DFT results

1. rhenium at the sigma-3 (110) CSL twist boundary of body-centred cubic Mo, one solute atom per 0.84 nm²: DFT (PBEsol) (remark: only its sign in r2SCAN was checked against measurements) Δ(2γ_int) per solute atom in the Rice-Wang model, solute in the as-cleaved position (negative = embrittling) 0.15 eV
2. Mg at the Σ13 (320)[001] STGB in fcc Cu, one solute atom per 0.69 nm²: DFT (PBEsol) (remark: only its sign in r2SCAN was checked against measurements) ΔW_sep per solute atom (Rice-Wang), solute at the most stable site of either fracture surface, negative for embrittlement -0.24 eV
3. Ti-doped Σ7 (0001) twist grain boundary in hcp Ru, one solute atom per 1.33 nm²: r2SCAN meta-GGA (remark: only its sign was checked against measurements) ΔW_sep per solute atom (Rice-Wang), solute at the most stable site of either fracture surface, negative for embrittlement -0.13 eV, change in work of separation per unit area (solute at its most stable site on either fracture surface) -0.02 J m⁻²
4. P on the Al site at the (112)[1-10] symmetric tilt grain boundary in θ-CuAl2, one solute atom per 0.83 nm²: RPBE (remark: not checked against measurements; the fracture surfaces are metastable) Δ(2γ_int) per solute atom in the Rice-Wang model, solute in the as-cleaved position (negative = embrittling) -1.12 eV